First-principles data

| Formula | System | Method | Remark | Result |
|---|---|---|---|---|
| Al(CH₃)₂ on Al-terminated Al₃Ti(110) with 17.9 Ti atoms per nm² preadsorbed | surface cell area 1.4 nm² | rev-vdW-DF2 | the surface itself rearranges; the program warned about an electronic state; the layer rearranges into a lower form than its reference | work function change on adsorption -0.15 eV; highest harmonic wavenumber of the adsorbate 2973 cm-1 |
| adsorbed Al(C₂H₅)₂ on the Al/Cu-terminated (001) facet of the η2 phase of CuAl (lattice parameters a > c > b) | - | rev-vdW-DF2 | - | work function change on adsorption (one adsorbate per 1.23 nm²) -0.16 eV; highest harmonic wavenumber of the adsorbate 3001 cm-1 |
| Ti–cyclo[CCHCHCHCH] fragment on Ti₅Si₃(0001) with a mixed Si/Ti termination | - | rev-vdW-DF2 | the program warned about an electronic state | work function change on adsorption (one adsorbate per 1.44 nm²) -0.49 eV; highest harmonic wavenumber of the adsorbate 3136 cm-1 |
| Al(CH3CH(CH2)CH3)(iPr-amd) adsorbed on Al-terminated Ni2Al3(10-11) | iPr-amd: N,N'-diisopropylacetamidinate | rev-vdW-DF2 | - | work function change on adsorption (one adsorbate per 1.93 nm²) -0.46 eV; highest harmonic wavenumber of the adsorbate 3049 cm-1 |